{"formula": "IrAl thermal ALD on Al/Ir-terminated IrAl(110) using sequential pulses of Ir(acac)3, Al(CH3)2Cl and H2", "case": "doses: 10 Pa for 2 s then 100 Pa for 10 s then 100 Pa for 10 s, with 5 s purges, acac: acetylacetonate", "xc": "a mean-field microkinetic model on r2SCAN+rVV10//rev-vdW-DF2 (worse than guessing on published processes)", "remark": "this model missed its lab check; the model has no sink for the precursor's carbon, so any that stays limits growth; some by-products' volatility is assumed; saturation is unsure, as dense layers rebuild the surface; no growth of IrAl, with solid Al2O3 favoured; that may be false, as this functional puts deposition too far uphill", "net growth per cycle (GPC) of Al at 200 °C [atoms/nm²]": 0.00}
{"formula": "layered hexagonal (held flat) AlN with Mg on 25% of the cation sites and W on 8.33% of the cation sites", "case": "stress-free, one quasi-random Al32Mg12W4N48 cell", "xc": "r2SCAN", "remark": "not checked against measurements", "a-axis lattice constant [Å]": 3.399, "cell length c [Å]": 4.211}
{"formula": "short-circuited metal-insulator-metal stack (metal: Mo(110), insulator: wurtzite Al0.67Sc0.33N(0001))", "case": "8 cation planes thick, ordered alloy with zigzag chains of the rarer cation, bcc Mo strained to fit the film, single domain, with In in place of all the outermost cations at its top interface, polarized away from the top interface", "xc": "LDA on r2SCAN+rVV10 geometries", "remark": "the same calculation in HSE06 missed its lab check; an interface reacted", "electron barrier Φe at the interface with negative bound polarization charge [eV]": 1.15, "electron injection barrier at the electrode to which the polarization points [eV]": 1.04, "depth of the valence-band maximum below the electrode Fermi level (P away from the interface) [eV]": 1.51, "Schottky barrier for holes ΦBp (P toward the contact) [eV]": 1.62}
{"formula": "Ti3SiC2", "sg": "P63/mmc", "case": "Ag incorporated on the Ti sublattice (AgTi), lowest-energy inequivalent site", "xc": "r2SCAN", "remark": "not checked against measurements", "solution energy of Ag relative to bulk Ag and bulk Ti [eV]": 4.64}